Simulation summary

At the harmonic transition-state theory on optB88-vdW//rev-vdW-DF2 level, the dissociation of adsorbed CH3OH to adsorbed CH3 and OH on the Ru(0001) surface with CO preadsorbed at a coverage of 9.8 nm⁻² (slab area 1.02 × 10⁻¹⁴ cm² per cell) (remark: the same calculation in rev-vdW-DF2 missed its lab check on clean surfaces' barriers; the barrier may be too high, as the path starts above the reactants' lowest state) shows a log₁₀ of the forward rate constant kf (s⁻¹) at 200 °C of -6.3, a log₁₀ of the forward rate constant kf (s⁻¹) at 300 °C of -2.7, a log₁₀ of the forward rate constant kf (s⁻¹) at 400 °C of -0.1, a log10 of the reverse rate constant in s⁻¹ at 300 °C, per site at unit coverages of -5.7 and a log10 of the reactive sticking probability at 300 °C, assuming no blocking by the layer of -10.8.